## LuNi4Sb [F-43m]
r²SCAN results
enthalpy of formation: -0.33 eV atom⁻¹

## Fe1 H1 In2 O5 [R3m]
r²SCAN+rVV10 results
enthalpy of formation: -1.69 eV atom⁻¹

## Al2 Ba1 Ge1 S6 [P1]
r²SCANh results
enthalpy of formation: -1.36 eV atom⁻¹

## copper vanadium tungsten oxide Cu3VWO7 [R3m]
PBE results
enthalpy of formation: -1.49 eV atom⁻¹

## Gd2NCl2F [P-4m2]
PBE results
enthalpy of formation: -2.42 eV atom⁻¹

## thallium copper chromium bromide Tl2CuCrBr6 [Fm-3m]
r²SCAN+U results
enthalpy of formation: -0.83 eV atom⁻¹

## manganese iron cobalt antimonide Mn2FeCo3Sb3 [Imm2]
r²SCAN results
enthalpy of formation: -0.10 eV atom⁻¹

## cesium sodium gold antimonide CsNa2Au3Sb2 [R-3m]
HSE06 results
enthalpy of formation: -0.45 eV atom⁻¹

## LiNiMn2F7 [P-1]
HSE06 results
enthalpy of formation: -2.80 eV atom⁻¹

## O2 Po1 [Fm-3m]
r²SCAN+rVV10 results
enthalpy of formation: -1.10 eV atom⁻¹
experiment: formation enthalpy = -60 kcal/mol (298 K)

## Co2 Se4 Si1 [I-4]
r²SCAN+rVV10 results
enthalpy of formation: -0.36 eV atom⁻¹

## RbCr2MoO8 [P3m1]
r²SCAN results
enthalpy of formation: -2.15 eV atom⁻¹

## beryllium titanium oxide Be2Ti5O12 [P2/m]
r²SCAN+U results
enthalpy of formation: -3.16 eV atom⁻¹

## cesium vanadium telluride Cs3VTe4 [I-43m]
r²SCAN results
enthalpy of formation: -0.94 eV atom⁻¹

## rubidium bismuth copper chloride Rb2BiCuCl6 [Fm-3m]
HSEsol results
enthalpy of formation: -1.41 eV atom⁻¹

## sodium silver iron fluoride Na2AgFeF6 [Fm-3m]
r²SCAN+U results
enthalpy of formation: -2.36 eV atom⁻¹

## rubidium sodium lithium telluride Rb2NaLiTe2 [Pccm]
r²SCAN+rVV10 results
enthalpy of formation: -1.22 eV atom⁻¹

## Na2ZrCl6 [P321]
r²SCAN results
enthalpy of formation: -2.14 eV atom⁻¹
experiment: Na2ZrCl6 (P-3m1): formation enthalpy = -1835 kJ/mol, or -2.113 eV/atom (298 K)

## Cr3 N8 P3 [R-3m]
PBE results
enthalpy of formation: -0.30 eV atom⁻¹

## KIBr2 [Pa-3]
r²SCAN results
enthalpy of formation: -1.04 eV atom⁻¹

## silver bismuth oxide Ag2BiO4 [I4_1/a]
PBE results
enthalpy of formation: -0.48 eV atom⁻¹

## As2 K1 O8 Ta1 [R-3]
r²SCAN results
enthalpy of formation: -1.98 eV atom⁻¹

## potassium nickel arsenide KNi5As3 [Cmcm]
r²SCAN results
enthalpy of formation: -0.36 eV atom⁻¹

## K3 P7 S19 [P1]
r²SCAN+rVV10 results
enthalpy of formation: -0.48 eV atom⁻¹